UCs2S4 in I4/mmm was studied in r2SCAN meta-GGA (remark: doubtful), where its mean electronic relative permittivity equals 6.952 and its long-wavelength refractive index (mean over directions) equals 2.637.
Within r2SCAN+D3(BJ), C4H7I2NS2 in Cc (+2.4% uniaxial strain along [010]) is found to have a mean electronic relative permittivity of 3.567 and a long-wavelength refractive index (mean over directions) of 1.889.
Within GGA-PBEsol, tetragonal SrC2 in I4/mmm is found to have a mean electronic relative permittivity of 3.720 and a long-wavelength refractive index (mean over directions) of 1.929.
Within GGA-PBEsol, SrLaPSe in R3m (remark: doubtful) is found to have a mean electronic relative permittivity of 9.020 and a long-wavelength refractive index (mean over directions) of 3.003.
stishovite (SiO2) was studied in PBEsol+D3(BJ), where its mean electronic relative permittivity equals 3.482, its long-wavelength refractive index (mean over directions) equals 1.866 and its birefringence (extraordinary less ordinary index) equals 0.049. In the lab, it shows a refractive index of 1.81 (stishovite, at 589 nm, mean over directions) and a size of the birefringence of 0.027 (stishovite, at 589 nm). In the lab, SiO2 (amorphous) shows an electronic permittivity of 2.15 (high-frequency dielectric constant).
BeNaAs in P63/mmc (+2% biaxial strain parallel to (10-10), zero out-of-plane strain) was studied in GGA-PBEsol (remark: doubtful), where its mean electronic relative permittivity equals 8.331 and its long-wavelength refractive index (mean over directions) equals 2.886.
Sr3In2O6 in I4/mmm was studied in HLE16, where its mean electronic relative permittivity equals 3.446, its long-wavelength refractive index (mean over directions) equals 1.856 and its birefringence (extraordinary less ordinary index) equals -0.056.
AlPSiS in P3m1 was studied in HLE16, where its mean electronic relative permittivity equals 5.713, its long-wavelength refractive index (mean over directions) equals 2.390 and its birefringence (extraordinary less ordinary index) equals -0.608.
Within GGA-PBEsol, CdRb4As2 in R-3m (remark: doubtful) is found to have a mean electronic relative permittivity of 5.371 and a long-wavelength refractive index (mean over directions) of 2.317.
TaScBa2O6 in P4/mmm was studied in GGA-PBEsol (remark: doubtful), where its mean electronic relative permittivity equals 5.168 and its long-wavelength refractive index (mean over directions) equals 2.273.
AuCsO in Cmcm was studied in N12, where its mean electronic relative permittivity equals 3.336 and its long-wavelength refractive index (mean over directions) equals 1.827.
ScGa2In5N8 in P3m1 was studied in AK13 (remark: doubtful), where its mean electronic relative permittivity equals 6.473 and its long-wavelength refractive index (mean over directions) equals 2.544.
Within GGA-PBEsol, Al2SSeTe in P1 (P1 ordering, 62% unlike pairs) (remark: doubtful: it relaxed to a cell whose proportions differ from the given one's by over 8%) is found to have a mean electronic relative permittivity of 6.614, an onset of strong absorption (10 per μm) of 2.921 eV, a reflectance at 589 nm of 25.75 %, a refractive index at 589 nm of 3.060, an extinction coefficient at 589 nm of 0.047 and a refractive index at 193 nm of 1.875.
ScAuSe2 in P3m1 was studied in GGA-PBEsol (remark: doubtful), where its mean electronic relative permittivity equals 15.02 and its long-wavelength refractive index (mean over directions) equals 3.876.
LaBa2SbO6 in R-3 (-0.5% (0001) biaxial strain) was studied in GGA-PBEsol, where its mean electronic relative permittivity equals 4.371, its long-wavelength refractive index (mean over directions) equals 2.091 and its birefringence (extraordinary less ordinary index) equals -0.026.
Cd2BeSe2Te in P3m1 was studied in GGA-PBEsol (remark: doubtful), where its mean electronic relative permittivity equals 7.707 and its long-wavelength refractive index (mean over directions) equals 2.776.